Compound & Case & Theory & Remark & Result \\
\hline
SiH3N(CH3)2 adsorbed on Si-terminated Mo3Si(110) precovered with 16.3 O per nm² & 1.35 nm² cell & RPBE//rev-vdW-DF2 & the same calculation in rev-vdW-DF2 missed its lab check on clean surfaces; the surface itself rearranges; the layer rearranges into a lower form than its reference; it may split as it lands; the search may have missed a lower arrangement of the layer; may include a further rebuilding of the surface & E_ads (negative if bound) -0.93 eV \\
additional CH3 on Ru(10-15) already covered with 7.4 CH3/nm² & 1.35 nm² of surface per periodic cell & r2SCAN+rVV10//rev-vdW-DF2 & the same calculation in rev-vdW-DF2 missed its lab check on clean surfaces & E_ads (negative if bound) -1.62 eV; change in adsorption energy relative to the clean surface (positive = weaker binding) 0.98 eV \\
NO on Mo(110) precovered with 1.7 ethylbenzene molecules per nm² & 1.75 nm² cell, PhEt: ethylbenzene & optB88-vdW//rev-vdW-DF2 & the same calculation in rev-vdW-DF2 missed its lab check on clean surfaces; the search may have missed a lower arrangement of the layer & E_ads (negative if bound) -3.90 eV \\
Si2H6 adsorbed on Ir(111) precovered with 2.5 Me-amd per nm² & 1.61 nm² cell, Me-amd: N,N'-dimethylacetamidinate & rev-vdW-DF2 & this method missed its lab check on clean surfaces; it may split as it lands & E_ads (negative if bound) -0.44 eV \\
SiMe3F adsorbed on bare monoclinic ZrO2(-111) & coverage 0.75 per nm², intact & r2SCAN+rVV10 & not checked against measurements; at best metastable, as a reacted form is lower in r2SCAN+rVV10 & adsorption energy E_ads (negative = exothermic) -1.05 eV \\
CH4 on GaN(0001) with F:top-Ga = 3:4 & adsorbed without dissociation, 0.95/nm² & HSE06-D3//r2SCAN+rVV10 & not checked against measurements; the slab has an unscreened polarization field; a bond of the surface opens & adsorption energy E_ads (negative = exothermic) -0.32 eV \\